Computed values

Within r²SCAN-L, Sc5Ag4Cd (P4/mmm) is found to have a density of states N(E) averaged over approximately E$_F$ ± 0.2 eV of 0.865 states/eV per atom.
1T-HfTe$_2$ (P$\bar{3}$m1, #164) (+1.5% shear, axes [1$\bar{1}$00] and [11$\bar{2}$0]) was studied in r²SCAN+D3(BJ), where its density of states N(E) averaged over approximately E$_F$ ± 0.2 eV equals 0.163 states/eV per atom, its average band velocity magnitude at E$_F$ equals 3.693 10⁵ m/s, its E$_{strained}$ − E$_{unstrained}$ equals 0.715 meV atom⁻¹ and its τ equals 0.505 GPa.
Within PBEsol+SOC, trigonal Ru$_2$Mn intermetallic (P$\bar{3}$m1, #164) (remark: not the ground state) is found to have a density of states N(E) averaged over approximately E$_F$ ± 0.2 eV of 1.374 states/eV per atom, a maximum local spin moment of 2.489 μ_B and a largest magnitude of the atomic orbital moment μ$_L$ of 0.043 μ_B.
monoclinic PdAgBr$_6$ (palladium silver bromide) (C2/m, #12) (+1.5% biaxial strain parallel to (001), zero out-of-plane strain) was studied in r²SCAN+D3(BJ), where its density of states N(E) averaged over approximately E$_F$ ± 0.2 eV equals 0.361 states/eV per atom, its E$_{strained}$ − E$_{unstrained}$ equals 1.090 meV atom⁻¹ and its mean in-plane stress σ$_∥$ (positive = tensile) equals 0.435 GPa.
tetragonal IrNiCu$_3$Al$_5$ intermetallic (P4mm, #99) was studied in DFT (PBEsol), where its density of states N(E) averaged over approximately E$_F$ ± 0.2 eV equals 0.303 states/eV per atom.
trigonal Ti$_3$W$_3$C$_4$ (titanium tungsten carbide) (P3m1, #156) was studied in optPBE-vdW, where its density of states N(E) averaged over approximately E$_F$ ± 0.2 eV equals 0.730 states/eV per atom.
Within optPBE-vdW, trigonal TiMo$_2$S$_2$Se$_4$ (P$\bar{3}$m1, #164) (lattice parameters set to Hf$_2$TiS$_2$Se$_4$ values) is found to have a density of states N(E) averaged over approximately E$_F$ ± 0.2 eV of 0.619 states/eV per atom.
Within DFT (PBEsol), orthorhombic YAu$_2$Zn$_5$ intermetallic (Immm, #71) ((001) biaxial strain, ε = -0.75%) is found to have a density of states N(E) averaged over approximately E$_F$ ± 0.2 eV of 0.349 states/eV per atom, an E$_{strained}$ − E$_{unstrained}$ of 0.846 meV atom⁻¹ and a mean in-plane stress σ$_∥$ (positive = tensile) of -0.888 GPa.